Calculated properties

DFT-HSE06 run on (010) CaMg5Cu2 surface in #71, 4.1 Å slab finished: theoretical bandgap energy = 0.00 eV
vdW-DF-cx run on RuPd3SiGe3 in #6 finished: theoretical bandgap energy = 0.00 eV
DFT-PBEsol run on (100) MgCd2O3 surface in #36, 10.5 Å slab finished: surface energy γ = 0.93 J/m2
DFT-r2SCAN run on Bi2OS2 in #36, bismuth-site antimony (3-fold site), 1-in-12 replacement finished: unit-cell parameter a = 3.924 angstrom, unit-cell edge length b = 15.35 angstrom, cell length c = 7.551 angstrom, average nearest-neighbor distance at the doped site = 2.015 angstrom, change in average atomic volume = 0.083 %
DFT-HSE06 run on Ti10AuSb5 in #5 finished: DOS within ~0.4 eV of EF = 0.537 states/eV per atom
r²SCAN+SOC run on LaPt2ZnSi in #129 (remark: doubtful: it includes the strain energy of another functional's geometry) finished: E_f = -1.03 eV atom⁻¹
DFT-PBEsol run on (100) RbMnP surface in #129, 13.4 Å slab finished: net magnetization = 0.67 μ_B/atom
DFT-r2SCAN run on Sr2MgIn2 in #127 finished: unit-cell parameter a = 8.010 angstrom, cell length c = 5.209 angstrom